[LDA] NbZrN2 (space group No. 123), uniaxial strain ε = +2% along [001]: density of electronic states g(E) within roughly 0.2 eV on either side of the Fermi level = 0.433 states/eV per atom
[GGA-PBEsol] RhCo (space group P-6m2), +1% biaxial strain in the (0001) plane: lattice constant a = 2.646 angstrom, c-axis lattice parameter = 4.117 angstrom, volumetric mass density = 10.77 g/cm^3, mean distance to the closest neighbouring atom = 2.563 angstrom, minimum first-shell distance around Co = 2.563 angstrom, distance from cobalt to the furthest atom in its first coordination sphere = 2.646 angstrom
[r²SCAN] ordered Sn0.25Si0.75C (space group No. 215) (remark: without LO-TO splitting): maximum zone-center phonon frequency (no LO-TO splitting) = 807 cm^-1
[GGA-PBE] L12 Pd3Pt (space group No. 221): volumetric mass density = 13.94 g/cm^3, mean distance to the closest neighbouring atom = 2.788 angstrom, lattice constant a = 3.942 angstrom, average distance from the Pt site to its 12 nearest neighbors = 2.788 angstrom
[r²SCAN] Ti3Sr2BaO9 (space group No. 164), (0001)-plane biaxial strain: +1.5%: strain energy per atom = 6.251 meV atom⁻¹, average in-plane stress (σxx + σyy)/2 (tensile > 0) = 5.659 GPa
[GFN1-xTB (tight binding)] B20 CoSi, (001)-plane biaxial strain: -1%: strain energy per atom = 2.552 meV atom⁻¹, average in-plane stress (σxx + σyy)/2 (tensile > 0) = -3.615 GPa
[rVV10] β-ZnPd (space group No. 123): calculated band gap = 0.00 eV
[PBEsol+SOC] MgHgBi (space group F-43m) (remark: without LO-TO splitting): maximum zone-center phonon frequency (no LO-TO splitting) = 132 cm^-1
[GGA-PBEsol] TaSi2C3 (space group No. 156) (remark: doubtful: it includes the strain energy of another functional's geometry): ΔHf = -0.08 eV atom⁻¹
[GGA-PBE] Hf2BiKO6 (space group No. 38), (001)-plane biaxial strain: +1.5%: average in-plane stress (σxx + σyy)/2 (tensile > 0) = 4.180 GPa
[PET-OMat-S (machine-learned potential)] CuPt-ordered InP0.5As0.5: average volume per atom = 28.0 Å3/atom
[GGA-PBEsol] Zr4WC5 (space group R-3m), +1.5% uniaxial strain along [0001]: average volume per atom = 12.2 Å3/atom
[GGA-PBE] vacancy-ordered double perovskite SnCs2Cl6: Poisson's ratio νH in the Hill approximation = 0.280, polycrystalline longitudinal sound velocity = 2.086 km s⁻¹, S-wave velocity of the polycrystalline material = 1.152 km s⁻¹, Debye temperature ΘD from the average sound velocity = 117.3 K
[r2SCAN+rVV10] ordered WSe1.5Te0.5, 2D form, isotropic in-plane strain of -1% (remark: doubtful): ionization potential = 5.39 eV
[GGA-PBEsol] HfZrTiN3 (space group P3m1), +2% uniaxial strain along [0001]: lattice constant a = 3.119 angstrom, c-axis lattice parameter = 7.789 angstrom, volumetric mass density = 9.100 g/cm^3, mean distance to the closest neighbouring atom = 2.196 angstrom, minimum first-shell distance around Zr = 2.259 angstrom, distance from zirconium to the furthest atom in its first coordination sphere = 2.290 angstrom
[PET-OMAD-S+D3(BJ) (machine-learned potential)] In2AlAs3 (space group C222): isotropic shear modulus μ (Hill approximation) = 26.55 GPa, aggregate Young's modulus Y (VRH) = 69.79 GPa, highest phonon frequency at q = 0 for the cell used in the calculation = 346.2 cm^-1, relative energy vs. I-4m2 ordering = -3.694 meV atom⁻¹
[r²SCAN] In4Al2B2Sb3As5 (space group Amm2) (remark: doubtful: the gap is so narrow that the bands may be crossed or inverted): calculated lowest direct bandgap = 0.089 eV
[GGA-PBE] CaHI (space group No. 194) (remark: without LO-TO splitting): maximum zone-center phonon frequency (no LO-TO splitting) = 819 cm^-1
[GGA-PBE] CuCo4AlSe8 (space group F-43m), -0.5% uniaxial strain along [111] (remark: doubtful: the gap is so narrow that the bands may be inverted): electron effective mass m* = 0.40 mₑ
[GFN1-xTB (tight binding)] GeTi3O8 (space group No. 149) (remark: without LO-TO splitting): maximum zone-center phonon frequency (no LO-TO splitting) = 883 cm^-1
[GGA-PBE] NbPb2AlO6 (space group No. 38), Amm2-type order, 67% pairs of dissimilar atoms: average volume per atom = 12.6 Å3/atom
[PW91] TiNbO4 (space group No. 31) (remark: doubtful): density of electronic states g(E) within roughly 0.4 eV on either side of the Fermi level = 0.427 states/eV per atom
[GGA-PBEsol] GaNi2Nb (space group No. 123) (remark: doubtful): volumetric mass density = 9.096 g/cm^3
[GGA-PBEsol] RuMo (space group No. 164): density of electronic states g(E) within roughly 0.2 eV on either side of the Fermi level = 0.921 states/eV per atom, Fermi-surface average of vF = 4.334 10⁵ m/s